| Compound | Symmetry | Functional | Volume [A^3/atom] |
|---|---|---|---|
| MnFe2 | P-3m1 | LDA | 9.8 |